## Hf2N7Nb5 (No. 12)
PET-OMAD-S (machine-learned potential) results
heat of formation: -1.41 eV per atom

## SSeTe2Zn4 (No. 6)
PBEsol results
mass per unit volume: 5.364 g cm⁻³
avg. NN distance r_NN: 2.432 Å
lattice parameter a: 6.717 Å
b: 4.088 Å
unit-cell parameter c: 7.077 Å
conventional unit-cell parameter β: 90.02 °